First-principles data

Formula	Case	Functional	Remark	Result
CoCp2 adsorbed on amorphous HfO2 with 6.7 OH per nm²	molecularly adsorbed at 0.84 per nm²	rev-vdW-DF2//r²SCAN+rVV10	not checked against measurements; one small patch, and a learned potential made the glass	adsorption energy (negative if bound) -0.88 eV
a-Si2N2O	reaction Si-O + H2O → Si-OH + H-O of one molecule with one Si-O bond, for one representative 1.61 Å Si–O bond, attacked Si coordinated by 3 O and 1 N, leaving O by 2 Si, Si–O–Si angle 122°	r²SCAN+rVV10	not checked against measurements; a learned potential made the glass	energy of the molecule beside the bond before it reacts (relative to the free gas and the empty glass) -0.22 eV
Pca2₁ ZrO2 with La on 6.25% and Nb on 6.25% of the cation sites	(001) film with εxx = εyy = +2% in the film plane, one quasirandom Zr28La2Nb2O64 supercell, monodomain, index 1 for the long axis, index 3 for the polarization direction relative to fluorite	PBEsol	not checked against measurements	elastic constant C11 188 GPa; elastic constant C22 323 GPa; elastic constant C33 314 GPa; elastic constant C23 102 GPa; elastic constant C13 57 GPa; elastic constant C12 54 GPa
Si(100)-(2×1), with one NH2 and one H on each dimer, and every NH2 on the same side of the row	recoil ejection of NH2 from the surface, NH2 with 1 N-Si bond to the surface given a translational kick straight out along the normal, its N starting 0.61 Å under the highest atom, in a 1.18 nm² cell at 0 K	r²SCAN molecular dynamics	this method missed its lab check on differences between elements' cohesive energies; the threshold for a recoil of one of its atoms alone could be quite different	threshold recoil energy 4.67 eV; ratio of the threshold recoil energy to the frozen-atom removal energy 1.21
Ru(0001)-p(2×2)-O (θ = 1/4, hcp sites)	N atom (bonded to 2 H and C, and to Ru of the surface; donating an H bond to O) of intact adsorbed BuNH2, adsorption density 0.99 nm⁻²	RPBE ΔSCF on r²SCAN+rVV10 geometries	its lab check passed, but had no case like this	core-level N 1s binding energy (from the Fermi level, calibrated to one measured line) 399.64 eV
gaseous BO(OH)	name: hydroxooxoboron	r²SCAN-D4//ωB97X-D3(BJ)	not checked against measurements	vertical ionization energy 12.12 eV; adiabatic ionization energy 11.74 eV
low quartz (silica)	interstitial nitrogen atom, charge -2, spin 1/2, about C1 symmetry, nucleus: Si with 4 O at 1.58 to 1.63 Å, 4.13 Å from the atom with the most spin	PBEsol on HSE06 geometries	this charge is never the stable one; the isotropic part lacks core polarization	isotropic ²⁹Si hyperfine coupling a 1.01 MHz; axial ²⁹Si hyperfine coupling b (A∥ = a + 2b) -0.14 MHz
neutral Xe atom interacting with a neutral Pb atom in vacuum	b = 0 trajectory on the lowest electronic state found, as a function of relative translational energy	scalar-relativistic r²SCAN	not checked against measurements; lacks spin-orbit coupling, which matters here	distance of closest approach (at 1 eV) 2.587 Å; distance of closest approach (at 3 eV) 2.330 Å; distance of closest approach (at 10 eV) 2.000 Å; distance of closest approach (at 30 eV) 1.680 Å; distance of closest approach (at 100 eV) 1.339 Å
amorphous InGaZnO4	Ga atom (bonded to 4 O; 3.63 Å from the defect) at an O vacancy (charge 0; the missing O was bonded to 1 In and 3 Zn; nearest metals Zn at 1.6 Å, In at 1.7 Å, Zn at 1.8 Å, Zn at 2.8 Å and Zn at 3.3 Å)	r2SCAN	not checked against measurements; a learned potential made the glass; includes a lasting rearrangement of the glass; with the core hole its sign may differ	initial-state Ga 1s binding-energy shift (relative to its element's mean in the defect-free film) -0.34 eV; initial-state Ga 1s binding-energy shift (relative to the same atom without the defect) -0.11 eV
bixbyite indium oxide	zinc-for-indium substitution, charge 0, spin 1/2, on the In site with 6 O at a mean 2.19 Å, about C2 symmetry, nucleus: O with 4 In at 2.18 to 2.26 Å, 2.92 Å from the atom with the most spin, mean of 2 alike	PBEsol on HSE06 geometries	a lower, rearranged state exists	isotropic ¹⁷O hyperfine coupling a -0.93 MHz; axial ¹⁷O hyperfine coupling b (A∥ = a + 2b) -5.65 MHz; quadrupole coupling eQVzz/h of ¹⁷O 1.94 MHz; net spin on the atom (in its Voronoi cell) 0.034 electrons
tetragonal HfO2 (P42/nmc) with Zr on 50% of cation sites in a layer-by-layer filling of adjacent cation planes normal to the polar phase's b axis	unstrained Hf16Zr16O64 supercell	PBEsol	not checked against measurements	mean optical permittivity 5.38
cobalt interstitial in hydrogenated silicon nitride glass (SiN:H), 20 at.% hydrogen	average of the lowest-energy sites of the cells	r2SCAN	not checked against measurements; the glass is a bond-switching model; the guest binds to a flaw of the glass in some cells; charge or spin leaves the guest in some cells; an electronic state is unsure; inside a band	transition level above valence band (+3/+2) -0.63 eV
step in which adsorbed CH2C(O)O and adsorbed O react to give adsorbed CHC(O)O and adsorbed OH on Rh(211)	-	RPBE//rev-vdW-DF2	not checked against measurements	reaction energy (each species adsorbed separately) 0.06 eV
(110) surface of molybdenum carrying 5.4 Cl per nm² on the terrace	etch step *MoO2 + *Cl → MoO2Cl(g) (the Mo is an adatom, and takes Cl from the terrace), A = 1.12 nm² per surface cell	rev-vdW-DF2//r²SCAN+rVV10	not checked against measurements; the open-shell product is less sure; the product is barely a minimum	desorption energy of the gaseous product 4.59 eV
gas-phase DEA reaction C2H5Cl + e⁻ → C2H5⁻ + Cl	parent molecule: chloroethane	PBE0-D3(BJ)//ωB97X-D3(BJ)	not checked against measurements	thermochemical threshold energy at 0 K 3.93 eV
gaseous Y(NEt2)3	-	PBE0-D3(BJ)	-	dipole moment 3.32 D; HOMO energy -5.07 eV; calculated HOMO-LUMO gap 4.34 eV; zero-point energy 1079.8 kJ/mol; standard entropy at 298 K 665 J/(mol K); harmonic wavenumber of the strongest infrared band 2920 cm-1